First-principles data

| crystal | case | method | remark | result |
|---|---|---|---|---|
| interstitial hydrogen near the SiO2/Ge(001) heterointerface | 1.0 Å deep into amorphous SiO2 (interface 2), Q = +1 bonded to 1 O, Q = -1 bonded to 1 Ge, Fermi level at the Ge valence band maximum, with respect to H2 molecules | DFT-HSE06 | one site in one model; its rebonding leaves an atom further out short of a bond; its depth differs with its charge; not checked against measurements | ΔEf, charge state -1 1.42 eV |
| adsorbed HCO on chd-precovered (1.9 nm⁻²) Ru(0001) | 1.59 nm² cell, chd: 1,3-cyclohexadiene | rev-vdW-DF2 | this method missed its lab check on clean surfaces; an adsorbed state may be short-lived | formation energy relative to CH4(g), H2O(g) and H2(g) 1.14 eV |
| Si replacing Ga near the interface of Si3N4 on the polar GaN surfaces | 1.5 Å into the GaN from interface 2, the N face, (000-1), of GaN against Si3N4, at a site bonded to 4 N, Fermi level at the VBM of GaN, against Si and α-Ga | HISS | one site in one model; a hybrid's energy for a metal is a doubtful reference; not checked against measurements | ΔEf, charge state +1 -3.98 eV; ΔEf, charge state -1 6.00 eV |
| Al(Me-amd)(CH3) adsorbed on Al/Cu-terminated η2-CuAl(001) (axes b < c < a) | Me-amd: N,N'-dimethylacetamidinate | RPBE//rev-vdW-DF2 | the same calculation in rev-vdW-DF2 missed its lab check | ΔE_form (ref. Al(s), CH4(g), NH3(g), H2(g)) 4.40 eV |
| CH3CH2CH2* on Al/Cu-terminated θ-CuAl2(101) | - | optB88-vdW//rev-vdW-DF2 | the same calculation in rev-vdW-DF2 missed its lab check | ΔE_form (ref. CH4(g) and H2(g)) 1.43 eV |
| Fe_Ga point defect close to the interface of amorphous Al2O3 on amorphous InGaZnO4 | 0.4 Å into the amorphous InGaZnO4 from interface 2, at a site bonded to 5 O, Fermi level at the VBM of amorphous InGaZnO4, against bcc Fe and α-Ga | HISS | one site in one model; a hybrid's energy for a metal is a doubtful reference; not checked against measurements | ΔEf, charge state +1 -1.03 eV; ΔEf, charge state 0 0.22 eV; ΔEf, charge state -1 3.40 eV |
| SiH2Cl adsorbed on Si-terminated IrSi(011) (axes b < a < c) precovered with 2.5 CH2CHCH2 per nm² | surface cell area 1.57 nm² | optB88-vdW//rev-vdW-DF2 | the same calculation in rev-vdW-DF2 missed its lab check on clean surfaces | formation energy relative to SiH4(g), HCl(g) and H2(g) -2.49 eV; shift in adsorption energy vs. the clean surface (positive if weaker) -0.17 eV |
| silicon monovacancy near the interface of Si2N2O with the (001) face of silicon | 5.2 Å past interface 1 into silicon, position bonded to 4 Si, electron chemical potential at the Si VBM, atomic chemical potential from Si | DFT-r2SCAN | one site in one model; a nearby site is lower; a lower state of another sort isn't counted; not checked against measurements | ΔEf, charge state +1 3.45 eV; ΔEf, charge state -1 3.83 eV; ΔEf, charge state -2 4.74 eV |
| Zr(cyclo[C(CH3)CHCCHCH])(CH3O)(MeCp)(CH3) adsorbed on Al-terminated D023-ZrAl3(110) | - | optB88-vdW//rev-vdW-DF2 | the same calculation in rev-vdW-DF2 missed its lab check | ΔE_form (ref. Zr(s), CH4(g), H2O(g), H2(g)) 9.33 eV |
| germanium vacancy (V_Ge) near the interface of SiO2 with (001)-oriented Si0.5Ge0.5 biaxially strained to match silicon | 3.3 Å inside the Si0.5Ge0.5 at interface 2, a site bonded to 2 Ge and 2 Si, Fermi level at Si0.5Ge0.5 VBM, with Ge as reservoir | HISS | one site in one model; a nearby site is lower; a lower state of another sort isn't counted; not converged with the cell's size; not checked against measurements | ΔEf, charge state -1 4.48 eV |
| BH2(ads) on F-precovered Ir(211) with an F areal density of 14.6 × 10^14 cm⁻² | surface cell area 1.09 nm² | optB88-vdW//rev-vdW-DF2 | the same calculation in rev-vdW-DF2 missed its lab check on clean surfaces; the layer rearranges into a higher form than its reference, and a lower one may exist; the layer has a lower arrangement that the search missed | ΔE_form (ref. BH3(g) and H2(g)) -1.60 eV |
| N vacancy near the SiO2/Al0.25Ga0.75N interface, polar faces of Al0.25Ga0.75N | 3.2 Å into the Al0.25Ga0.75N from interface 2, the N face, (000-1), of Al0.25Ga0.75N against SiO2, at a site bonded to 2 Al + 2 Ga, Fermi level at the VBM of Al0.25Ga0.75N, against N2 molecules | DFT-r2SCAN | one site in one model; includes a wider rearrangement of the stack; not converged with the cell's size; not checked against measurements | ΔEf, charge state +1 1.77 eV; ΔEf, charge state 0 4.75 eV |
| an N vacancy near the interface of HfO2 on GaN(0001) | 4.1 Å into the GaN from interface 1, the Ga face, (0001), of GaN against HfO2, at a site bonded to 4 Ga, Fermi level at the VBM of GaN, against N2 molecules | DFT-r2SCAN | one site in one model; not checked against measurements | ΔEf, charge state +3 1.77 eV; ΔEf, charge state +2 1.84 eV; ΔEf, charge state +1 1.82 eV; ΔEf, charge state 0 4.18 eV; ΔEf, charge state -1 6.62 eV |
| HfCp2(NH) adsorbed on Hf/N-terminated HfN(100) | - | RPBE//rev-vdW-DF2 | the same calculation in rev-vdW-DF2 missed its lab check; an adsorbate's ring lies on the surface, and has nearly left its metal | ΔE_form (ref. Hf(s), CH4(g), NH3(g), H2(g)) 10.85 eV |
| Al(CH2CHCH2)(CH3)(ads) on NiAl(100) with Al termination | - | RPBE//rev-vdW-DF2 | the same calculation in rev-vdW-DF2 missed its lab check; some starts fell apart, so it may be short-lived | formation energy with Al(s), CH4(g) and H2(g) as reference states 3.08 eV |
| NH2(ads) on Mo5Si3(110) with Si termination | - | optB88-vdW//rev-vdW-DF2 | the same calculation in rev-vdW-DF2 missed its lab check | ΔE_form (ref. NH3(g) and H2(g)) -1.27 eV |